r2SCAN ΔSCF predicts that an In atom (with a share of the trapped electrons; neighbours O at 2.11, 2.18 and 2.23 Å; nearest metal In at 2.80 Å; 3.6 Å from the defect) at interstitial H (charge -1; as a hydroxyl; nearest metals Ga at 2.3 Å, Ga at 2.8 Å, In at 3.3 Å, In at 3.3 Å and In at 3.6 Å) in a-InGaZnO4 model prepared by cooling at 270 K/ps (remark: not checked against measurements; a learned potential made the glass; metals trap two of the electrons, and in HSE06 such forms are almost never as stable as charge +1; without the cell's charged background, about 0.2 eV higher per unit of positive charge) has an indium 3d core-level binding energy minus its mean value in the film without defects of -0.57 eV.